Calculated properties

Within PBEsol, a (100)-oriented surface of InYSe3 (P21/m) (20.9 Å slab) is found to have a surface energy per unit area of 0.21 J/m2.